{"compound": "alpha-quartz GeO2", "space_group": "P3_121", "system": "P_O center", "method": "G0W0@r2SCAN + r2SCAN relaxation energies", "remark": "the host's gap may be too narrow; not converged with the cell's size; not checked against measurements", "(-/0) CTL above the VBM [eV]": 4.91}
{"compound": "ordered Hf0.5Zr0.5O2", "space_group": "P-1", "system": "Ga_Zr center, alloy with an ordered atomic arrangement", "method": "HSE", "remark": "the host's gap may be too narrow; not checked against measurements", "(-/+) CTL above the VBM [eV]": 1.17, "(-/+) CTL below the CBM [eV]": 4.27}
{"compound": "diamond cubic Si", "system": "V_Si–V_Si center, lowest-energy configuration for each charge state", "method": "r²SCAN", "remark": "the spin is unsure", "(-/0) CTL above the VBM [eV]": 0.49, "pressure dependence of the (0/-1) level above EV, d(ET − EV)/dP [meV/GPa]": 7, "pressure dependence of the (0/-1) level depth below EC, d(EC − ET)/dP [meV/GPa]": -25}
{"compound": "Rh atom dissolved interstitially in amorphous HfO2", "system": "ground-state site in each structural model, averaged over models", "method": "r2SCAN+rVV10 on r2SCAN geometries", "remark": "not checked against measurements; a learned potential made the glass", "(+/3+) CTL above the VBM [eV]": 1.36, "(0/+) CTL above the VBM [eV]": 2.82, "(-/0) CTL above the VBM [eV]": 2.98}